When the neutral Pd vacancy (V_Pd) in TaPd in #123 (32-atom cell, Ta-rich) is calculated with HSE (remark: doubtful: it includes the strain energy of another functional's geometry), the formation energy is 2.73 eV.